- grain boundary diffusion of Ni along the Σ5 (310)[001] symmetric tilt grain boundary in fcc Rh: RPBE (remark: the same calculation in r2SCAN missed its lab check) segregation energy relative to the most stable site in bulk Rh (negative = favourable) -0.17 eV